Computed values

When Y-doped wurtzite GaN with Y on 16.7% of cation sites ((0001) film at +3% biaxial strain, one quasi-random Ga40Y8N48 cell, single domain) is calculated with r2SCAN+rVV10 (remark: not checked against measurements), the piezoelectric constant e33 is 1.86 C/m², the piezoelectric constant e31 is -0.34 C/m², the piezoelectric constant e15 is -0.17 C/m² and the piezoelectric constant e31,f of a clamped film is -1.08 C/m².
We ran DFT (LDA) on wurtzite Al0.67Sc0.33N with Mg on 8.33% of the cation sites and O on 8.33% of the anion sites (stress-free, one quasi-random Al28Sc16Mg4N44O4 cell, single domain) (remark: not checked against measurements) and found that its piezoelectric constant e33 is 3.27 C/m², its piezoelectric constant e31 is -0.91 C/m², its piezoelectric constant e15 is -0.24 C/m² and its piezoelectric constant e31,f of a clamped film is -3.76 C/m².
We ran DFT-PBEsol on Y-doped wurtzite AlN with Y on 8.33% of cation sites ((0001) film at -1% biaxial strain, one quasi-random Al44Y4N48 cell, single domain) (remark: not checked against measurements) and found that its piezoelectric constant e33 is 1.59 C/m², its piezoelectric constant e31 is -0.75 C/m², its piezoelectric constant e15 is -0.44 C/m² and its piezoelectric constant e31,f of a clamped film is -1.33 C/m².
We ran DFT (r2SCAN) on wurtzite AlN co-doped with Zn (8.33% of cation sites) and Zr (8.33% of cation sites) ((0001) film at +3% biaxial strain, one quasi-random Al40Zn4Zr4N48 cell, single domain) (remark: not checked against measurements) and found that its piezoelectric constant e33 is 2.44 C/m², its piezoelectric constant e31 is -0.43 C/m², its piezoelectric constant e15 is -0.11 C/m² and its piezoelectric constant e31,f of a clamped film is -1.53 C/m².
When wurtzite GaN co-doped with Mg (16.7% of cation sites) and Zr (16.7% of cation sites) ((0001) film at -2% biaxial strain, one quasi-random Ga32Mg8Zr8N48 cell, single domain) is calculated with r2SCAN+rVV10 (remark: not checked against measurements), the piezoelectric constant e33 is 1.26 C/m², the piezoelectric constant e31 is -0.64 C/m², the piezoelectric constant e15 is -0.43 C/m² and the piezoelectric constant e31,f of a clamped film is -1.16 C/m².
We ran hybrid DFT (HSE06) on polar orthorhombic (Pca21) HfO2 with Sn on 3.12% of the cation sites (stress-free, one quasi-random Hf31SnO64 cell, single domain, axis 1 the long one and 3 along the polarization as counted from fluorite) (remark: not checked against measurements) and found that its piezoelectric constant e33 is -1.50 C/m², its piezoelectric constant e31 is -2.24 C/m², its piezoelectric constant e32 is -1.54 C/m², its piezoelectric constant e15 is -0.38 C/m² and its piezoelectric constant e24 is 0.49 C/m².
We ran DFT (LDA) on Gd-doped wurtzite GaN with Gd on 16.7% of cation sites ((0001) film at -1% biaxial strain, one quasi-random Ga40Gd8N48 cell, single domain) (remark: not checked against measurements) and found that its piezoelectric constant e33 is 1.04 C/m², its piezoelectric constant e31 is -0.63 C/m², its piezoelectric constant e15 is -0.43 C/m² and its piezoelectric constant e31,f of a clamped film is -1.05 C/m².
When wurtzite Al0.67Sc0.33N with Hf on 4.17% of the cation sites and C on 4.17% of the anion sites (stress-free, one quasi-random Al30Sc16Hf2C2N46 cell, single domain) is calculated with hybrid DFT (HSE06) (remark: not checked against measurements), the piezoelectric constant e33 is 2.88 C/m², the piezoelectric constant e31 is -0.75 C/m², the piezoelectric constant e15 is -0.19 C/m² and the piezoelectric constant e31,f of a clamped film is -2.76 C/m².
We ran DFT (r2SCAN) on wurtzite GaN co-doped with Be (8.33% of cation sites) and Ti (8.33% of cation sites) (stress-free, one quasi-random Ga40Be4Ti4N48 cell, single domain) (remark: not checked against measurements) and found that its piezoelectric constant e33 is 0.70 C/m², its piezoelectric constant e31 is -0.31 C/m², its piezoelectric constant e15 is -0.19 C/m² and its piezoelectric constant e31,f of a clamped film is -0.51 C/m².
We ran DFT (LDA) on wurtzite ZnO co-doped with Na (4.17% of cation sites) and Sc (4.17% of cation sites) (stress-free, one quasi-random Zn44Na2Sc2O48 cell, single domain) (remark: not checked against measurements) and found that its piezoelectric constant e33 is 1.40 C/m², its piezoelectric constant e31 is -0.66 C/m², its piezoelectric constant e15 is -0.50 C/m² and its piezoelectric constant e31,f of a clamped film is -1.45 C/m².
We ran DFT (r2SCAN) on polar orthorhombic (space group No. 29, Pca2_1) HfO2 containing Ta on 12.5% of cation sites and compensating cation-site vacancies on 3.12% of cation sites (stress-free, one quasi-random Hf27Ta4O64 cell, single domain, axis 1 the long one and 3 along the polarization as counted from fluorite) (remark: not checked against measurements) and found that its piezoelectric constant e33 is -1.37 C/m², its piezoelectric constant e31 is -2.33 C/m², its piezoelectric constant e32 is -1.83 C/m², its piezoelectric constant e15 is -0.29 C/m² and its piezoelectric constant e24 is 0.46 C/m².
When ZrO2 (polar orthorhombic Pca2₁) doped with Mg on 3.12% of the cation sublattice and charge-balanced by vacancies on 1.56% of O sites ((001) film at -3% biaxial strain, one quasi-random Zr31MgO63 cell, single domain, axis 1 the long one and 3 along the polarization as counted from fluorite) is calculated with DFT-PBEsol (remark: not checked against measurements; functionals disagree widely), the piezoelectric constant e33 is -0.23 C/m².
When B-doped wurtzite Al0.75Sc0.25N with B on 8.33% of cation sites ((0001) film at -2% biaxial strain, one quasi-random Al32Sc12B4N48 cell, single domain) is calculated with DFT (LDA) (remark: not checked against measurements), the piezoelectric constant e33 is 1.96 C/m², the piezoelectric constant e31 is -0.63 C/m², the piezoelectric constant e15 is -0.43 C/m² and the piezoelectric constant e31,f of a clamped film is -1.54 C/m².
When Lu-doped wurtzite GaN with Lu on 8.33% of cation sites ((0001) film at 0% biaxial strain, one quasi-random Ga44Lu4N48 cell, single domain) is calculated with r2SCAN+rVV10 (remark: not checked against measurements), the piezoelectric constant e33 is 1.03 C/m², the piezoelectric constant e31 is -0.49 C/m², the piezoelectric constant e15 is -0.30 C/m² and the piezoelectric constant e31,f of a clamped film is -0.82 C/m².
We ran DFT-PBEsol on ZrO2 (polar orthorhombic Pca2₁) doped with Ba on 3.12% of the cation sublattice and charge-balanced by vacancies on 1.56% of O sites ((001) film at -1% biaxial strain, one quasi-random Zr31BaO63 cell, single domain, axis 1 the long one and 3 along the polarization as counted from fluorite) (remark: not checked against measurements) and found that its piezoelectric constant e33 is -1.25 C/m², its piezoelectric constant e31 is -1.10 C/m², its piezoelectric constant e32 is -1.93 C/m², its piezoelectric constant e15 is -0.15 C/m² and its piezoelectric constant e24 is 0.74 C/m².
We ran DFT (LDA) on wurtzite AlN with Mg on 16.7% of the cation sites and Zr on 16.7% of the cation sites ((0001) film at -2% biaxial strain, one quasi-random Al32Mg8Zr8N48 cell, single domain) (remark: not checked against measurements) and found that its piezoelectric constant e33 is 1.99 C/m², its piezoelectric constant e31 is -0.78 C/m², its piezoelectric constant e15 is -0.52 C/m² and its piezoelectric constant e31,f of a clamped film is -1.73 C/m².
We ran r2SCAN+rVV10 on Ga-doped wurtzite Al0.67Sc0.33N with Ga on 8.33% of cation sites ((0001) film at 0% biaxial strain, one quasi-random Al28Sc16Ga4N48 cell, single domain) (remark: not checked against measurements) and found that its piezoelectric constant e33 is 2.46 C/m², its piezoelectric constant e31 is -0.73 C/m², its piezoelectric constant e15 is -0.25 C/m² and its piezoelectric constant e31,f of a clamped film is -2.28 C/m².
We ran hybrid DFT (HSE06) on wurtzite AlN co-doped with Mg (16.7% of cation sites) and V (8.33% of cation sites) (stress-free, one quasi-random Al36Mg8V4N48 cell, single domain) (remark: not checked against measurements) and found that its piezoelectric constant e33 is 1.57 C/m², its piezoelectric constant e31 is -0.52 C/m², its piezoelectric constant e15 is -0.24 C/m² and its piezoelectric constant e31,f of a clamped film is -1.10 C/m².
We ran DFT (r2SCAN) on Lu-doped wurtzite AlN with Lu on 16.7% of cation sites (stress-free, one quasi-random Al40Lu8N48 cell, single domain) (remark: not checked against measurements) and found that its piezoelectric constant e33 is 1.79 C/m², its piezoelectric constant e31 is -0.67 C/m², its piezoelectric constant e15 is -0.30 C/m² and its piezoelectric constant e31,f of a clamped film is -1.41 C/m².
We ran r2SCAN+rVV10 on Hf0.5Zr0.5O2 (polar orthorhombic Pca2₁) doped with Mn on 9.38% of the cation sublattice and charge-balanced by vacancies on 4.69% of O sites (stress-free, one quasi-random Zr15Hf14Mn3O61 cell, single domain, axis 1 the long one and 3 along the polarization as counted from fluorite) (remark: not checked against measurements) and found that its piezoelectric constant e33 is -1.11 C/m², its piezoelectric constant e31 is -0.22 C/m², its piezoelectric constant e32 is -1.24 C/m², its piezoelectric constant e15 is 0.13 C/m² and its piezoelectric constant e24 is 0.78 C/m².
When wurtzite Al0.75Sc0.25N with Si on 6.25% of the cation sites and compensating vacancies on 2.08% of the cation sites ((0001) film at -1% biaxial strain, one quasi-random Al32Sc12Si3N48 cell, single domain) is calculated with DFT (r2SCAN) (remark: not checked against measurements), the piezoelectric constant e33 is 1.87 C/m², the piezoelectric constant e31 is -0.61 C/m², the piezoelectric constant e15 is -0.34 C/m² and the piezoelectric constant e31,f of a clamped film is -1.44 C/m².
When HfO2, polar orthorhombic Pca21 structure, O sublattice 3.12% vacant with no charge compensation (stress-free, Hf32O62 cell, single domain, axis 1 the long one and 3 along the polarization as counted from fluorite) is calculated with r2SCAN+rVV10 (remark: not checked against measurements), the piezoelectric constant e33 is -1.65 C/m², the piezoelectric constant e31 is -1.42 C/m², the piezoelectric constant e32 is -1.42 C/m², the piezoelectric constant e15 is -0.19 C/m² and the piezoelectric constant e24 is 0.65 C/m².
When ZrO2 (polar orthorhombic Pca2₁) doped with Be on 3.12% of the cation sublattice and charge-balanced by vacancies on 1.56% of O sites ((111) film at 0% biaxial strain, one quasi-random Zr31BeO63 cell, single domain, axis 1 the long one and 3 along the polarization as counted from fluorite) is calculated with DFT (r2SCAN) (remark: not checked against measurements; functionals disagree widely), the piezoelectric constant e33 is -2.21 C/m².
We ran DFT-PBEsol on polar orthorhombic (Pca21) Hf0.5Zr0.5O2 with Te on 12.5% of the cation sites (stress-free, one quasi-random Hf14Zr14Te4O64 cell, single domain, axis 1 the long one and 3 along the polarization as counted from fluorite) (remark: not checked against measurements; functionals disagree widely) and found that its piezoelectric constant e33 is -0.84 C/m².
When Hf0.5Zr0.5O2 (polar orthorhombic Pca2₁) doped with Be on 3.12% of the cation sublattice and charge-balanced by vacancies on 1.56% of O sites ((001) film at +2% biaxial strain, one quasi-random Zr16Hf15BeO63 cell, single domain, axis 1 the long one and 3 along the polarization as counted from fluorite) is calculated with DFT (r2SCAN) (remark: not checked against measurements), the piezoelectric constant e33 is -1.88 C/m², the piezoelectric constant e31 is -3.15 C/m², the piezoelectric constant e32 is -1.89 C/m², the piezoelectric constant e15 is -0.56 C/m² and the piezoelectric constant e24 is 0.45 C/m².
When polar orthorhombic (Pca21) Hf0.5Zr0.5O2 with B on 12.5% of the cation sites and compensating vacancies on 3.12% of the O sites (stress-free, one quasi-random Hf14Zr14B4O62 cell, single domain, axis 1 the long one and 3 along the polarization as counted from fluorite) is calculated with r2SCAN+rVV10 (remark: not checked against measurements), the piezoelectric constant e33 is -0.96 C/m², the piezoelectric constant e31 is -1.13 C/m², the piezoelectric constant e32 is -0.73 C/m², the piezoelectric constant e15 is -0.18 C/m² and the piezoelectric constant e24 is 0.33 C/m².
When La-doped wurtzite Al0.75Sc0.25N with La on 8.33% of cation sites ((0001) film at +2% biaxial strain, one quasi-random Al32Sc12La4N48 cell, single domain) is calculated with r2SCAN+rVV10 (remark: not checked against measurements), the piezoelectric constant e33 is 2.76 C/m², the piezoelectric constant e31 is -0.61 C/m², the piezoelectric constant e15 is -0.31 C/m² and the piezoelectric constant e31,f of a clamped film is -2.22 C/m².
When polar orthorhombic (Pca2_1) HfO2, Al on 12.5% of cation sites, Ti on 6.25% of cation sites, compensating O vacancies on 3.12% of O sites (stress-free, one quasi-random Hf26Al4Ti2O62 cell, single domain, axis 1 the long one and 3 along the polarization as counted from fluorite) is calculated with DFT-PBEsol (remark: not checked against measurements; the polar phase is strongly distorted), the piezoelectric constant e33 is -2.31 C/m², the piezoelectric constant e31 is -2.20 C/m², the piezoelectric constant e32 is -1.83 C/m², the piezoelectric constant e15 is -0.28 C/m² and the piezoelectric constant e24 is 0.64 C/m².
When wurtzite GaN co-doped with Mg (16.7% of cation sites) and Si (16.7% of cation sites) ((0001) film at -2% biaxial strain, one quasi-random Ga32Mg8Si8N48 cell, single domain) is calculated with r2SCAN+rVV10 (remark: not checked against measurements), the piezoelectric constant e33 is 0.64 C/m², the piezoelectric constant e31 is -0.63 C/m², the piezoelectric constant e15 is -0.43 C/m² and the piezoelectric constant e31,f of a clamped film is -0.80 C/m².
We ran DFT (LDA) on Lu-doped wurtzite GaN with Lu on 16.7% of cation sites (stress-free, one quasi-random Ga40Lu8N48 cell, single domain) (remark: not checked against measurements) and found that its piezoelectric constant e33 is 1.28 C/m², its piezoelectric constant e31 is -0.53 C/m², its piezoelectric constant e15 is -0.31 C/m² and its piezoelectric constant e31,f of a clamped film is -1.04 C/m².
We ran DFT (LDA) on ZrO2, polar orthorhombic Pca21 structure, O sublattice 1.56% vacant with no charge compensation (stress-free, Zr32O63 cell, single domain, axis 1 the long one and 3 along the polarization as counted from fluorite) (remark: not checked against measurements) and found that its piezoelectric constant e33 is -1.99 C/m², its piezoelectric constant e31 is -1.14 C/m², its piezoelectric constant e32 is -1.70 C/m², its piezoelectric constant e15 is -0.17 C/m² and its piezoelectric constant e24 is 0.76 C/m².
We ran DFT (r2SCAN) on wurtzite Al0.75Sc0.25N with Zn on 8.33% of the cation sites and Si on 8.33% of the cation sites (stress-free, one quasi-random Al28Sc12Si4Zn4N48 cell, single domain) (remark: not checked against measurements) and found that its piezoelectric constant e33 is 2.05 C/m², its piezoelectric constant e31 is -0.65 C/m², its piezoelectric constant e15 is -0.28 C/m² and its piezoelectric constant e31,f of a clamped film is -1.64 C/m².